LDA run on IrO2 [P42/mnm] finished: average DOS within approximately ±0.2 eV of the Fermi level = 0.488 states/eV per atom